* BaLaRu$_2$O$_6$ [P4/mmm, #123]: PBEsol net magnetization 0.19 μB per atom